First-principles data

[DFT-PBEsol] HfNb3O8 (space group Cmmm), +0.8% uniaxial strain along [100]: mean atomic volume = 11.9 Å3/atom
[DFT-PBEsol] Ni4MgS6 (space group R-3), -1.5% [0001] uniaxial strain: mean atomic volume = 14.1 Å3/atom
[PET-OMAD-S (machine-learned potential)] PbSi2N4 (space group Cc): mean atomic volume = 11.9 Å3/atom
[DFT-PBE] Hf2BaSrO6 (space group P4/mmm): mean atomic volume = 14.5 Å3/atom